DFT results

Within PBEsol ΔSCF on r2SCAN+rVV10 geometries, an N atom (bonded to 2 C and Si, and to Si of the surface) of intact adsorbed SiH2(NMe2)2 on clean NiSi(010) (Pnma setting, b the shortest axis) (θ = 0.89 nm⁻²) (remark: not checked against measurements; the thin slab distorts; the surface is metastable, as it has a lower form) is found to have a core-level N 1s binding-energy shift (relative to N bonded to 2 C and Si in gaseous SiH2(NMe2)2, after adding the adsorbate-free surface's work function) of 0.64 eV.
Within r2SCAN ΔSCF on r2SCAN+rVV10 geometries, an N atom (bonded to 2 C and Hf) of intact adsorbed Hf(NMe2)4 on bare W(110) (coverage 0.88 per nm²) (remark: not checked against measurements; at best metastable, as a reacted form is lower; the hole is probably overscreened in this small cell; a charge-transfer final state, so the main line may lie higher) is found to have a N 1s core-level shift relative to N bonded to 2 C and Hf in gas-phase Hf(NMe2)4 (adsorbate-free surface's work function added) of 0.18 eV and a final-state (screening) part of the N 1s shift (relative to N bonded to 2 C and Hf in gaseous Hf(NMe2)4, after adding the adsorbate-free surface's work function) of -1.53 eV.